Experimentally, Bi2O3 (P21/c) has a static permittivity of 18.2 (298 K, at 2 MHz). Calculations on α-Bi<sub>2</sub>O<sub>3</sub> with r²SCAN yield an ε<sub>s</sub> of 31.9. Calculations on Al<sub>3</sub>SbS<sub>4</sub>Se<sub>2</sub> [Cm] with GGA-PBEsol yield an ε<sub>s</sub> of 13.5. Calculations on KLi2SbS4 [I-42m] with GGA-PBEsol yield an ε<sub>s</sub> of 8.0. With GGA-PBEsol, we obtain for FrScO<sub>2</sub> [I-42d] an ε<sub>s</sub> of 15.1. Calculations on AlB4N5 [I-4m2] (-2.25% biaxial strain in the (001) plane, other dimensions held) with GGA-PBEsol yield an ε<sub>s</sub> of 8.4. With r2SCAN+D3(BJ)-ATM, we obtain for Ga<sub>3</sub>AlO<sub>6</sub> [R-3] an ε<sub>s</sub> of 13.4. Calculations on CuBS2 [I-42d] (+0.5% uniaxial strain along [110]) with r²SCAN yield an ε<sub>s</sub> of 9.1. With r²SCAN, we obtain for Ca4AsP11 [P1] (-2% biaxial strain in the (100) plane) an ε<sub>s</sub> of 17.1. With GGA-PBEsol, we obtain for cubic perovskite CsMgCl<sub>3</sub> [Pm-3m] (at 2 GPa) an ε<sub>s</sub> of 7.4. Calculations on YScCu2O2Se2 [P4mm] with r²SCAN yield an ε<sub>s</sub> of 28.4. With GAM, we obtain for Na<sub>2</sub>GeN<sub>2</sub> [I4/mmm] (remark: doubtful) an ε<sub>s</sub> of 9.4. With GGA-PBEsol, we obtain for Li<sub>4</sub>Mg<sub>2</sub>ZnCdAs<sub>4</sub> [I-42m] (remark: doubtful) an ε<sub>s</sub> of 15.8.